Computed values

the reaction MoCp2* + O* → Mo(cyclo[CCHCHCHCH])(Cp)* + OH* on Mo(111) by rev-vdW-DF2 (remark: this method puts whole depositions too far uphill) => reaction energy (each species adsorbed separately) 0.43 eV
amorphous HfO2 film surface with an areal OH density of 6.7/nm², reaction [C4H4N]* + HfCl4 → Cl* + [C4H4N]HfCl3 at a full inhibitor layer of pyrrole (bound by pyrrole + OH* → C4H4N* + H2O; 3.3 per nm²), less one molecule per cell,, 1.19 nm² cell by ωB97M-V//r²SCAN+rVV10 (remark: not checked against measurements; in the adsorbed product the ligand only bridges to the surface; one patch of a glass that a learned potential made) => reaction energy (from the separated reactants to the adsorbed products) -1.27 eV
CaMgSi2O6 (amorphous), reaction Si-O + H2O → Si-OH + H-O of one molecule with one Si-O bond, at one 1.68 Å bond picked as typical, with the attacked Si bonded to 4 O, and the leaving O to 2 Si and 1 Ca at angles of 89° and 124° to the bond by r²SCAN on r²SCAN+rVV10 geometries (remark: the same calculation in r2SCAN+rVV10 missed its lab check on reaction energies; a learned potential made the glass; other bonds change too; the search is unsure in glasses with a metal; includes a lasting rearrangement of the glass) => reaction energy (from the free gas and the empty glass, negative if favourable) 0.59 eV
the reaction CH2NH2* → CHNH2* + H* on Al-terminated γ-TiAl(110) by rev-vdW-DF2 (remark: not checked against measurements) => reaction energy (each species adsorbed separately) -0.16 eV
CH3C(CH2)O* + O* → CH3C(CH)O* + OH* on Ru(0001) by RPBE//rev-vdW-DF2 (remark: not checked against measurements) => reaction energy (each species adsorbed separately) 0.14 eV
step in which adsorbed RhF6 and adsorbed H react to give adsorbed RhF5 and adsorbed HF on Al/Rh-terminated RhAl(110) by RPBE//rev-vdW-DF2 (remark: this method puts whole depositions too far uphill) => reaction energy (each species adsorbed separately) -2.39 eV
amorphous Si3N4 with 4.3 NH2 and 4.3 NH per nm², reaction N-H* + Hf(MeCp)2Me2 → N-Hf(MeCp)2Me* + CH4 (Hf(MeCp)2Me2 = dimethylbis(methylcyclopentadienyl)hafnium), 2.33 nm² cell by r²SCAN+rVV10 (remark: not checked against measurements; its edge-sharing tetrahedra may be unusually reactive; one patch of a glass that a learned potential made; the slab has a lower form) => reaction energy (from the separated reactants to the adsorbed products) -2.22 eV, reaction energy (from the separated reactants to the separated products) -2.01 eV, desorption energy of the gaseous product 0.21 eV
hydrogenated amorphous silicon, with 10% H (modelled as H12Si108), reaction Si-H + H2O → Si-OH + H2 of one molecule with one Si-H bond, at one 1.5 Å bond picked for a low product, with the attacked Si bonded to 1 H and 3 Si, and the leaving H to 1 Si by PBE0-D3(BJ) on r²SCAN+rVV10 geometries (remark: the same calculation in r2SCAN+rVV10 missed its lab check on reaction energies; a learned potential made the glass; some cells of the glass have a lower form) => reaction energy (from the free gas and the empty glass, with the by-product removed to the gas, negative if favourable) -0.55 eV
elementary step CH3CO* + * → CH2CO* + H* on W(110) by RPBE//rev-vdW-DF2 (remark: not checked against measurements) => reaction energy (each species adsorbed separately) -0.14 eV
decomposition SiF3CH3* → SiF2CH3* + F* over Ni-terminated δ-Ni2Si(100), indexed with b < a < c by rev-vdW-DF2 (remark: not checked against measurements) => reaction energy (each species adsorbed separately) 0.12 eV
amorphous SiO2 with 4.1 OH per nm², reaction O-H* + O-AlEt2* → (O)2AlEt* + C2H6 (later ligand exchange; following O-H* + AlEt3 → O-AlEt2* + C2H6; the grafted Al is bonded to one O and one OH of the surface), 1.45 nm² cell by r²SCAN+rVV10 (remark: not checked against measurements; one patch of a glass that a learned potential made) => reaction energy (to the separated products) -0.65 eV, reaction energy (to the adsorbed products, before desorption) -1.16 eV, desorption energy of the gaseous product 0.51 eV
AlH3* + ScBr3* → AlH3Br* + ScBr2* on Al3Sc(111) (Al/Sc termination) by r²SCAN+rVV10//rev-vdW-DF2 (remark: this method puts whole depositions too far uphill) => reaction energy (each species adsorbed separately) 1.23 eV
elementary step CH3C(CH)CH3* + * → CH3C(C)CH3* + H* on Ir(111) by RPBE//rev-vdW-DF2 (remark: not checked against measurements) => reaction energy (each species adsorbed separately) -0.65 eV
cleavage of hydrogen from surface-bound SiHBr3, with SiBr3 and H both staying adsorbed, on tetragonal WSi2(112) terminated by silicon by rev-vdW-DF2 (remark: not checked against measurements) => reaction energy (each species adsorbed separately) -1.38 eV
the reaction CF3C(O)O* → CF3* + CO2* on Rh(111) by optB88-vdW//rev-vdW-DF2 (remark: not checked against measurements) => reaction energy (each species adsorbed separately) 0.10 eV
reaction SiOH* → OH* + Si* on Si-terminated hexagonal MoSi2(10-11) by RPBE//rev-vdW-DF2 (remark: not checked against measurements) => reaction energy (each species adsorbed separately) 0.04 eV
Si(111), with one H on each top Si atom, etch step (*Si)GeH2Cl → *SiCl + GeH2(g) (GeH2 leaving), 1.15 nm² cell by rev-vdW-DF2//r²SCAN+rVV10 (remark: r2SCAN+rVV10 missed its lab check on desorption) => reaction energy (to the separated products) 1.73 eV
Mo(NH2)(HF)F3_ads → Mo(NH2)F3_ads + HF_ads on Mo2N(001) (β phase, Mo/N surface termination) by RPBE//rev-vdW-DF2 (remark: this method puts whole depositions too far uphill) => reaction energy (each species adsorbed separately) 0.01 eV
the reaction SiH2OC(CH3)(CHC(CH3)(O))* → SiHOC(CH3)(CHC(CH3)(O))* + H* on Si-terminated IrSi(011) (axes b < a < c) by rev-vdW-DF2 (remark: not checked against measurements) => reaction energy (each species adsorbed separately) -0.23 eV
cleavage of hydrogen from surface-bound CHOH, with HCO and H both staying adsorbed, on Al3Ta(110) terminated by aluminum by RPBE//rev-vdW-DF2 (remark: not checked against measurements) => reaction energy (each species adsorbed separately) -0.11 eV
hydrogenated amorphous silicon nitride (SiN:H) with 20% H (modelled as Si44N62H26), reaction Si-H + NH3 → Si-NH2 + H2 of one molecule with one Si-H bond, at one 1.48 Å bond picked for a low transition state, with the attacked Si bonded to H at 1.48, N at 1.78, N at 1.81 and N at 1.82 Å, and the leaving H to 1 Si by PBE0-D3(BJ) on r²SCAN+rVV10 geometries (remark: the same calculation in r2SCAN+rVV10 missed its lab check on reaction energies; the glass is a bond-switching model) => reaction energy (from the free gas and the empty glass, with the by-product removed to the gas, negative if favourable) -0.82 eV
elementary step AlHCl* + * → AlCl* + H* on θ-CuAl2(001) with Al termination by rev-vdW-DF2 (remark: this method puts whole depositions too far uphill) => reaction energy (each species adsorbed separately) 0.30 eV
elementary step CH2CNHC* + * → CH2CNC* + H* on Co(0001) by optB88-vdW//rev-vdW-DF2 (remark: not checked against measurements) => reaction energy (each species adsorbed separately) 0.04 eV
hydroxylated bixbyite In2O3(111) with 3.4 bridging OH/nm², reaction OH* + MeSO3H → O3SMe* + H2O (surface group's replacement), 1.78 nm² cell by ωB97M-V//r²SCAN+rVV10 (remark: not checked against measurements; the product isn't quite the equation's) => reaction energy (from the separated reactants to the separated products) -1.63 eV, reaction energy (from the separated reactants to the adsorbed products, before desorption) -2.63 eV, desorption energy of the gaseous product 1.00 eV
CHNH2(a) → NH2(a) + CH(a) at the Si-terminated Mo3Si(110) surface by r²SCAN+rVV10//rev-vdW-DF2 (remark: not checked against measurements) => reaction energy (each species adsorbed separately) -0.41 eV
CH3CH2CH3* → CH3CH2CH2* + H* on Si-terminated HfSi(210) (b < c < a) by RPBE//rev-vdW-DF2 (remark: not checked against measurements) => reaction energy (each species adsorbed separately) 0.91 eV
amorphous Si28B6P4O75 (BPSG, 3 B : 2 P : 14 Si), reaction Si-O + HF → Si-F + H-O of one molecule with one Si-O bond, at one 1.61 Å bond picked for a low product, with the attacked Si bonded to 4 O, and the leaving O to 1 B and 1 Si at an angle of 130° to the bond by PBE0-D3(BJ) on r²SCAN+rVV10 geometries (remark: the same calculation in r2SCAN+rVV10 missed its lab check on reaction energies; the glass is a bond-switching model) => reaction energy (from the free gas and the empty glass, negative if favourable) -0.60 eV
the reaction Ta(CH3O)3* → Ta(CH3O)2* + CH3O* on Si-terminated TaSi2(10-12) by rev-vdW-DF2 (remark: this method puts whole depositions too far uphill; the surface itself rearranges) => reaction energy (each species adsorbed separately) -0.31 eV
the reaction CH3NC* → CH2NC* + H* on Si-terminated Mo5Si3(110) by r²SCAN+rVV10//rev-vdW-DF2 (remark: not checked against measurements) => reaction energy (each species adsorbed separately) 0.10 eV
amorphous Ta2O5 film surface with an areal OH density of 4.7/nm², reaction MoCl5 → MoCl4* + Cl* at a full inhibitor layer of ethanol (bound by EtOH + OH* → C2H5O* + H2O; 4.7 per nm²), 1.27 nm² cell by HSE06-D3(BJ)//r²SCAN+rVV10 (remark: not checked against measurements; in the adsorbed product the ligand only bridges to the surface; one patch of a glass that a learned potential made; the slab has a lower form) => reaction energy (from the separated reactants to the adsorbed products) -0.34 eV
the reaction CoH(PF3)3* → Co(PF3)3* + H* on Si-terminated CoSi2(111) by r²SCAN+rVV10//rev-vdW-DF2 (remark: this method puts whole depositions too far uphill) => reaction energy (each species adsorbed separately) -0.22 eV
reaction Al(C2H5)(Cp)* → Al(Cp)* + C2H5* on Al/Ir-terminated IrAl(110) by r²SCAN+rVV10//rev-vdW-DF2 (remark: this method puts whole depositions too far uphill) => reaction energy (each species adsorbed separately) 0.55 eV